Simulation summary

| crystal | symmetry | case | method | result |
|---|---|---|---|---|
| CuInAl4S8 (copper indium aluminum sulfide) | R3m | - | r²SCAN | bulk modulus B_0 92 GPa |
| Y4Ga2N | I4/mmm | neutral N vacancy, N-rich | r²SCAN | formation enthalpy 4.0 eV |